First-principles data

Crystal, Symmetry, System, Functional, Remark, Result, measured
brannerite-type ZnV₂O₆, -, -1.2% uniaxial strain along [010], LDA, -, hole effective mass mh* harmonically averaged over directions 1.123 m_0; strain energy 0.953 meV/atom; axial stress under uniaxial loading (tensile positive) -2.446 GPa, -
CsNiP3O9, R3, -, optB86b-vdW+U, doubtful, hole effective mass mh* harmonically averaged over directions 4.375 m_0, -
Sn2BiNbO6, Pmm2, -, r²SCAN+rVV10, doubtful, hole effective mass mh* harmonically averaged over directions 1.710 m_0, -
Te₃MoO₁₂, "Im3̄m, No. 229", -, GGA-PBEsol, doubtful, hole effective mass mh* harmonically averaged over directions 1.238 m_0, -
Li2LuInO4, I-4m2, -, r²SCAN, doubtful, hole effective mass mh* harmonically averaged over directions 1.198 m_0, -
TiSi₂C₃, "P3m1, No. 156", "-2.25% biaxial strain in the (0001) plane, other dimensions held", GGA-PBEsol, doubtful, hole effective mass mh* harmonically averaged over directions 0.768 m_0, -
cristobalite-type BPO4, I-4, -0.8% biaxial strain in the (001) plane, mBJ, -, hole effective mass mh* harmonically averaged over directions 4.508 m_0, -
K₂TaNbO₆, "R3m, No. 160", at 6 GPa, GGA-PBEsol, doubtful, hole effective mass mh* harmonically averaged over directions 1.406 m_0, -
BaBrI, -, 2D sheet, r²SCAN, doubtful, hole effective mass mh* harmonically averaged over directions 1.439 m_0, -
In6AlP7, I-4m2, -, LDA, -, hole effective mass mh* harmonically averaged over directions 0.159 m_0, -
Ga2SeS, P-6m2, "+2% uniaxial strain along [1-100], other dimensions held", PBE+D3(BJ), -, hole effective mass mh* harmonically averaged over directions 0.275 m_0; strain energy 2.513 meV/atom; axial stress under uniaxial loading (tensile positive) 1.923 GPa, -
Sn₂SO₃, "R3̄m, No. 166", -, r²SCAN, doubtful, hole effective mass mh* harmonically averaged over directions 5.819 m_0, -
Be₂YN₂Cl, "P6̄m2, No. 187", +1.6% biaxial strain in the (0001) plane, GGA-PBEsol, doubtful, hole effective mass mh* harmonically averaged over directions 1.401 m_0, -
KCu₃O₂, "R3̄m, No. 166", at 2.5 GPa, GGA-PBEsol, doubtful, hole effective mass mh* harmonically averaged over directions 3.156 m_0, -
8H-ZnS, P63mc, at 2 GPa, LDA, -, hole effective mass mh* harmonically averaged over directions 0.402 m_0, ZnS (phase not stated) at ambient pressure: hole mass = 0.58 m_e
Hf2IrAgSn2, R3m, -, SCAN, -, hole effective mass mh* harmonically averaged over directions 0.460 m_0, -
WMo₃Te₈, "Imm2, No. 44", +1% biaxial strain in the (010) plane, rev-vdW-DF2, -, hole effective mass mh* harmonically averaged over directions 1.372 m_0; strain energy 2.233 meV/atom; direction-averaged in-plane stress σip (positive for tension) 1.458 GPa, -
Si₅Ge₃, "P4̄3m, No. 215", -, GGA-PBEsol, -, hole effective mass mh* harmonically averaged over directions 0.169 m_0, -
HfNiSi, "F4̄3m, No. 216", -, GGA-PBEsol, -, hole effective mass mh* harmonically averaged over directions 0.715 m_0; Voigt–Reuss–Hill shear modulus 95.12 GPa; VRH Young's modulus 240.1 GPa; single-crystal elastic constant C11 295.7 GPa; single-crystal elastic constant C12 104.4 GPa, -
delafossite AgAlO₂, "R3̄m, No. 166", -, r²SCAN, doubtful, hole effective mass mh* harmonically averaged over directions 1.069 m_0, -
NbWReS₆, -, "2D sheet, +1.2% biaxial strain in its plane", GGA-PBE, doubtful, hole effective mass mh* harmonically averaged over directions 4.370 m_0, -
orthorhombic ZnGeN₂, "Pna2₁, No. 33", -3% biaxial strain in the (001) plane, GGA-PBE, -, hole effective mass mh* harmonically averaged over directions 0.494 m_0, -
La₃Y₃TaNbO₁₄, "P1, No. 1", -1.6% biaxial strain in the (001) plane, SCAN, -, hole effective mass mh* harmonically averaged over directions 1.831 m_0, -
Bi₂Sb₄Te₉, -, "2D sheet, +2% biaxial strain in its plane", rSCAN, -, hole effective mass mh* harmonically averaged over directions 0.912 m_0, -
Ba3ZrTi2O9, Amm2, +2% biaxial strain in the (001) plane, LDA, doubtful, hole effective mass mh* harmonically averaged over directions 1.438 m_0, -
Cd₃SeTe₂, "Cm, No. 8", -1% uniaxial strain along [001], GGA-PBEsol, doubtful: the differences between the cells may be largely numerical noise or rounding, hole effective mass mh* harmonically averaged over directions 0.131 m_0, -
TaNbO₅, "P2/m, No. 10", "+2.25% biaxial strain in the (001) plane, other dimensions held", GGA-PBEsol, doubtful, hole effective mass mh* harmonically averaged over directions 5.334 m_0, -
Au2Na3Ag3Se4, Cm, -, GGA-PBE, doubtful, hole effective mass mh* harmonically averaged over directions 0.354 m_0, -
SnSi3O8, C2, -, WC, doubtful, hole effective mass mh* harmonically averaged over directions 4.180 m_0, -
PbCaHf2O6, P4/mmm, at 6 GPa, GGA-PBE, doubtful, hole effective mass mh* harmonically averaged over directions 0.512 m_0, -
cubic Cs₃Sb, -, -2.4% uniaxial strain along [110], GGA-PBEsol, doubtful, hole effective mass mh* harmonically averaged over directions 0.588 m_0, -
GeSi₂N₄, "Cc, No. 9", -1.5% biaxial strain in the (001) plane, LDA, doubtful, hole effective mass mh* harmonically averaged over directions 1.290 m_0, -